Calculated properties

We ran PBE on VWMoSi6 in Fmm2 and found that its formation enthalpy is -0.42 eV atom⁻¹.
We ran PET-OMAD-S (machine-learned potential) on NbSSe in P63mc (remark: doubtful: it includes the strain energy of another functional's geometry) and found that its formation enthalpy is -1.00 eV atom⁻¹.
When CoPdGe2 in P21 is calculated with SevenNet-l3i5 (machine-learned potential), the formation enthalpy is -0.26 eV atom⁻¹.
We ran optB88-vdW on GeBiSbTe4 in R3m (remark: doubtful: it includes the strain energy of another functional's geometry) and found that its formation enthalpy is -0.14 eV atom⁻¹.
When Hg5MgCd6S6Te6 in P31m is calculated with r2SCAN+D4 (remark: doubtful: it includes the strain energy of another functional's geometry), the formation enthalpy is -0.48 eV atom⁻¹.
When intermetallic La3Pt2 in R-3 is calculated with PBE (remark: doubtful: it includes the strain energy of another functional's geometry), the formation enthalpy is -0.94 eV atom⁻¹.
When tungsten chromium molybdenum oxide (W2CrMoO12) in Pmm2 is calculated with r2SCAN (remark: doubtful: it includes the strain energy of another functional's geometry), the formation enthalpy is -1.94 eV atom⁻¹.
We ran PET-OMat-S (machine-learned potential) on InSc2BN4 in Cm and found that its formation enthalpy is -0.83 eV atom⁻¹.
We ran PBE on vacancy-ordered double perovskite HfRb2I6 and found that its formation enthalpy is -1.34 eV atom⁻¹.
We ran MACE-MPA-0 (machine-learned potential) on ordered Zn0.5Hg0.5Te in Cm and found that its formation enthalpy is -0.34 eV atom⁻¹.
When Ti2HfSrBa2O9 in Cmmm is calculated with LDA (remark: doubtful: it includes the strain energy of another functional's geometry), the formation enthalpy is -3.54 eV atom⁻¹.
When NaBiSSe in R3m is calculated with PET-MAD-S 1.6 (machine-learned potential), the formation enthalpy is -0.88 eV atom⁻¹.